Relaxed structures from a DFT study of the ligand transfer F* + HI → I* + HF, which hands I to a top In atom (originally bonded to 3 O and 3 F) on fluorinated bixbyite In2O3(111), with 3.4 F per nm²

They can include metastable forms and reference structures, such as a clean host or a free molecule. Learned potentials proposed many of the starting structures, and made any amorphous part.

A slab (F12HIIn48O66), relaxed in r2SCAN+rVV10 with the first 43 atoms held:
128
Lattice="14.3236 0 0 -7.1618 12.4046 0 0 0 25" pbc="T T F"
F 4.151 0.143 6.001
F 12.12 3.526 6
F 5.206 8.733 6
F -0.077 6.39 6.285
F 1.662 9.144 6.285
F -1.592 9.274 6.285
O 3.451 6.006 6.653
O -3.689 6.41 6.653
O 0.23 12.391 6.653
O 8.844 3.03 6.839
O 5.36 3.228 6.839
O 7.274 6.145 6.839
O 10.521 0.148 6.889
O 2.026 3.216 6.889
O 8.93 9.039 6.889
In -1.907 5.341 7.19
In 3.485 8.084 7.189
In -1.586 11.382 7.19
In 3.672 1.929 7.34
In 7.034 1.99 7.258
In 10.812 2.217 7.339
In 9.079 5.097 7.258
In 5.366 5.315 7.258
In 6.993 8.256 7.339
In -0.003 8.269 7.433
In 1.715 5.209 7.535
In -3.512 8.311 7.536
In 1.789 11.287 7.535
In 0.351 2.24 7.654
In -5.401 10.977 7.654
In 5.042 11.591 7.654
O 1.878 0.639 7.798
O 12.827 1.309 7.797
O 6.772 10.455 7.797
O -0.246 4.362 8.107
O 3.502 10.012 8.106
O -3.265 10.432 8.107
O 5.278 0.785 8.201
O 11.001 4.179 8.202
O 5.2 7.438 8.201
O -1.668 7.31 8.318
O 1.661 7.307 8.317
O -0.001 10.191 8.318
O 7.291 2.268 9.332
O 5.444 4.963 9.347
O 8.714 5.226 9.331
O 10.533 1.835 9.525
O 3.479 2.358 9.551
O 7.462 8.216 9.554
O 1.947 4.88 9.715
O -3.906 8.283 9.726
O 1.956 11.647 9.699
O 0.289 2.016 9.824
O -5.56 11.129 9.83
O 5.253 11.651 9.82
In 2.058 0.864 10.136
In 12.53 1.35 10.135
In 6.871 10.19 10.126
In 5.406 1.305 10.209
In 10.472 4.014 10.186
In 5.592 7.072 10.205
In -0.006 4.136 10.302
In -3.568 10.326 10.327
In 3.559 10.34 10.296
In 7.156 4.153 10.372
In 8.733 1.199 10.454
In 3.815 4.229 10.519
In 1.783 6.926 10.476
In 8.918 6.994 10.52
In -2.04 7.4 10.485
In 0.25 10.49 10.478
O -0.294 6.229 10.793
O 1.886 9.036 10.772
O -1.609 9.525 10.823
O -1.943 3.382 10.921
O 5.174 9.048 10.91
O -3.273 12.374 10.911
O 6.87 0.061 11.102
O 10.832 5.899 11.069
O 3.795 6.437 11.131
O 5.566 3.075 11.395
O 8.87 3.326 11.382
O 7.059 6.072 11.398
O 12.625 0.929 12.265
O 1.648 0.969 12.277
O 7.148 10.496 12.264
O 9.102 0.846 12.459
O 0.269 3.89 12.465
O -3.899 10.207 12.524
O 3.604 10.676 12.483
O 3.29 4.157 12.57
O 9.164 7.475 12.611
O 1.516 6.995 12.754
O -1.895 7.545 12.783
O 0.356 10.208 12.827
In -0.298 6.003 13.005
In 2.09 9.11 12.963
In 14.298 0.003 13.137
In -1.686 3.003 13.083
In 5.339 9.431 13.07
In -1.769 9.65 13.069
In -3.658 12.338 13.079
In 10.714 6.142 13.197
In 7.311 0.012 13.312
In 3.593 6.148 13.303
In 10.818 0.173 13.434
In 1.874 2.855 13.417
In 8.676 9.367 13.409
In 8.955 2.916 13.458
In 5.24 3.175 13.485
In 7.335 6.283 13.486
O -1.773 11.67 13.677
O -1.97 4.977 13.754
O 3.781 8.195 13.768
O 7.045 2.123 13.881
O 8.996 5.01 13.874
O 5.513 5.253 13.865
O 6.892 8.301 13.918
O 3.671 1.835 13.964
O 10.891 2.235 13.997
F -0.041 1.851 14.3
F -5.592 11.478 14.295
F 5.483 11.474 14.297
F 1.947 11.904 14.626
F -4.56 8.753 15.138
F -2.313 9.137 15.125
H -3.387 8.972 15.19
I 1.753 4.94 15.501

A slab (F11IIn48O66), relaxed in r2SCAN+rVV10 with the first 43 atoms held:
126
Lattice="14.3236 0 0 -7.1618 12.4046 0 0 0 25" pbc="T T F"
F 4.151 0.143 6.001
F 12.12 3.526 6
F 5.206 8.733 6
F -0.077 6.39 6.285
F 1.662 9.144 6.285
F -1.592 9.274 6.285
O 3.451 6.006 6.653
O -3.689 6.41 6.653
O 0.23 12.391 6.653
O 8.844 3.03 6.839
O 5.36 3.228 6.839
O 7.274 6.145 6.839
O 10.521 0.148 6.889
O 2.026 3.216 6.889
O 8.93 9.039 6.889
In -1.907 5.341 7.19
In 3.485 8.084 7.189
In -1.586 11.382 7.19
In 3.672 1.929 7.34
In 7.034 1.99 7.258
In 10.812 2.217 7.339
In 9.079 5.097 7.258
In 5.366 5.315 7.258
In 6.993 8.256 7.339
In -0.003 8.269 7.433
In 1.715 5.209 7.535
In -3.512 8.311 7.536
In 1.789 11.287 7.535
In 0.351 2.24 7.654
In -5.401 10.977 7.654
In 5.042 11.591 7.654
O 1.878 0.639 7.798
O 12.827 1.309 7.797
O 6.772 10.455 7.797
O -0.246 4.362 8.107
O 3.502 10.012 8.106
O -3.265 10.432 8.107
O 5.278 0.785 8.201
O 11.001 4.179 8.202
O 5.2 7.438 8.201
O -1.668 7.31 8.318
O 1.661 7.307 8.317
O -0.001 10.191 8.318
O 7.291 2.255 9.336
O 5.427 4.944 9.337
O 8.714 5.207 9.327
O 10.542 1.845 9.531
O 7.452 8.215 9.531
O 3.475 2.348 9.555
O 1.94 4.877 9.717
O -3.904 8.283 9.707
O 1.964 11.654 9.702
O 0.292 2.016 9.83
O -5.558 11.13 9.83
O 5.263 11.649 9.827
In 2.058 0.859 10.142
In 12.532 1.351 10.146
In 6.881 10.18 10.142
In 5.407 1.298 10.211
In 10.487 4.048 10.208
In 5.575 7.066 10.202
In -0.005 4.137 10.31
In -3.574 10.322 10.308
In 3.575 10.343 10.302
In 7.144 4.141 10.369
In 8.746 1.21 10.462
In 3.807 4.22 10.521
In 1.778 6.926 10.477
In 8.906 6.98 10.464
In -2.049 7.384 10.478
In 0.27 10.495 10.467
O -0.295 6.235 10.808
O 1.899 9.037 10.77
O -1.6 9.523 10.791
O -1.937 3.387 10.923
O 5.183 9.04 10.927
O -3.263 12.364 10.923
O 6.865 0.055 11.125
O 10.842 5.93 11.123
O 3.78 6.425 11.131
O 5.558 3.063 11.396
O 8.871 3.332 11.379
O 7.003 6.039 11.379
O 1.657 0.941 12.29
O 12.64 0.942 12.283
O 7.177 10.469 12.282
O 9.11 0.854 12.465
O 0.257 3.89 12.487
O 9.043 7.473 12.467
O -3.877 10.2 12.51
O 3.627 10.679 12.491
O 3.277 4.139 12.571
O 1.518 7 12.769
O -1.844 7.612 12.84
O 0.38 10.221 12.81
In -0.304 6.011 13.018
In 2.117 9.112 12.956
In -1.751 9.671 12.978
In -1.709 3.048 13.089
In 5.38 9.424 13.091
In -3.649 12.318 13.086
In 7.145 12.382 13.148
In 7.325 0.012 13.321
In 3.583 6.138 13.304
In -3.653 6.338 13.321
In 10.831 0.185 13.431
In 1.868 2.833 13.426
In 8.756 9.29 13.447
In 8.959 2.958 13.46
In 5.239 3.174 13.483
In 7.316 6.288 13.458
O -2.01 5.04 13.735
O 3.807 8.188 13.759
O -1.769 11.605 13.755
O 7.05 2.12 13.878
O 8.984 5.05 13.878
O 5.5 5.249 13.867
O 3.685 1.813 13.962
O 10.888 2.251 14.001
O 6.931 8.308 14
F 0.003 1.822 14.315
F -5.555 11.4 14.313
F 5.496 11.475 14.311
F -4.121 8.143 14.638
F 1.955 11.901 14.628
I 1.777 4.921 15.515
